Q: What does r²SCAN give for an In atom (bonded to 5 O; 3.50 Å from the defect) at an O vacancy with one H 3.6 Å away (charge -1; as H on metal; the missing O was bonded to 2 In, 1 Ga and 1 Zn; the metals nearest to the vacant site are Zn at 1.8 Å, In at 1.8 Å, Zn at 2.5 Å, In at 2.7 Å and In at 3.5 Å) in amorphous mixed oxide of indium, gallium and zinc in the atomic proportions 4:1:1 (remark: not checked against measurements; a learned potential made the glass; it may ionize in a larger cell; metals trap two of the electrons, and in HSE06 such forms are almost never as stable as charge +1; without the cell's charged background, about 0.2 eV higher per unit of positive charge; with the core hole its sign may differ)?
A: The initial-state In 1s binding-energy shift (relative to its element's mean in the defect-free film) is 0.11 eV and the initial-state In 1s binding-energy shift (relative to the same atom without the defect) is 0.14 eV.